Simulation summary

BLYP run on Nb4LiNaO10 (No. 12) (remark: doubtful: it includes the strain energy of another functional's geometry) finished: mixing enthalpy with respect to Cmmm NaNb2O5 and Cmmm LiNb2O5 = 0.113 meV atom⁻¹